{"formula": "vacancy-compensated, anion-doped Pca2₁ HfO2 with N on 3.12% of anion sites and 1.56% of O sites empty", "case": "monodomain (111) epilayer, biaxial strain ε∥ = 0%, Hf32O61N2 cell, longest lattice axis as 1, direction of P from the fluorite parent as 3", "xc": "r²SCAN+rVV10", "remark": "not checked against measurements", "effective d33 of a film clamped by its substrate, along the film normal [pm/V]": -1.41}